Calculated properties

crystal	system	method	remark	defect segregation energy with respect to bulk WSi2 (negative = bound) [eV]
diffusion of the W self-interstitial along the coincidence interface of tetragonal WSi2(110) with Ta-terminated WC-type TaN(0001)	4:9 coincidence cell, rotation angle 0.2°, TaN strained by 3.1% and 2.3%	r²SCAN	this method missed its lab check; an idealized interface; may depend on the cell's width; the defect's lowest form includes an antisite, and might come apart	-4.59
diffusion of the pair of substitutional Al and a vacancy on Si sites along the (112)[1-10] symmetric tilt grain boundary in C11b WSi2	-	RPBE	not checked against measurements	-1.49